Computed values

Crystal; Symmetry; Case; Theory; Result
LaMgPdGe2(001) surface; #119; terminated by half a plane of La, with Ge beneath; DFT-r2SCAN; outer atoms move out from slab middle (La) -0.36 Å
Mg2ZrO4(11-1) surface; #12; O-terminated, with O and Mg beneath; DFT-r2SCAN; outer atoms move out from slab middle (O) -0.12 Å